Calculated properties

L11 PtCu(10-10) [R-3m], 5.5 Å film / DFT-PBE / surface formation energy: 1.8 J/m²